First-principles data

[DFT (PBEsol)] Fe2CoNi [P-6m2]: length of lattice vector a = 2.453 Å, cell parameter along the c axis = 8.114 Å, ρ = 9.004 g/cm³, average nearest-neighbour interatomic distance = 2.453 Å
[rev-vdW-DF2] Lu₂AuAlSe₅ [P3m1], 0.5 GPa: length of lattice vector a = 3.953 Å, cell parameter along the c axis = 15.61 Å, ρ = 7.614 g/cm³, average nearest-neighbour interatomic distance = 2.683 Å, shortest Se nearest-neighbour distance = 2.607 Å, longest center-to-vertex distance in the Se coordination polyhedron = 2.976 Å